First-principles data

Compound & Case & Theory & Remark & Ground-state spin multiplicity \\
\hline
gaseous YO⁻ & anion of: yttrium monoxide & ωB97M-V//ωB97X-D3(BJ) & - & 1 \\
gaseous MoOCl(NMe2)⁺ & cation of: chloro(dimethylamido)oxomolybdenum & ωB97M-V//ωB97X-D3(BJ) & - & 2 \\
gaseous Pb(NMe2)2 & - & ωB97M-V//PBE0-D3(BJ) & - & 1 \\
gaseous Re(SiH3)F5 & - & ωB97M-V//ωB97X-D3(BJ) & - & 2 \\
gaseous CoOCl2 & name: dichlorooxocobalt & ωB97M-V//ωB97X-D3(BJ) & - & 4 \\
gaseous TaCl(NMe2)⁻ & anion of: chloro(dimethylamido)tantalum & ωB97M-V//ωB97X-D3(BJ) & a ground state's spin is unsure & 3 \\
gaseous W(vtms)(CO)5 & vtms: vinyltrimethylsilane & ωB97M-V//PBE0-D3(BJ) & - & 1 \\
gaseous [WEt5]2 & - & ωB97M-V//PBE0-D3(BJ) & spin-contaminated; a ground state's spin is unsure & 1 \\
gaseous RuOF2⁻ & anion of: difluorooxoruthenium & ωB97M-V//ωB97X-D3(BJ) & - & 2 \\
gaseous RhOF & name: fluorooxorhodium & ωB97M-V//ωB97X-D3(BJ) & - & 3 \\
gaseous MoF2(NH2)⁻ & anion of: amidodifluoromolybdenum & ωB97M-V//ωB97X-D3(BJ) & a ground state's spin is unsure & 3 \\
gaseous Ga(EtCp) & - & ωB97M-V//PBE0-D3(BJ) & - & 1 \\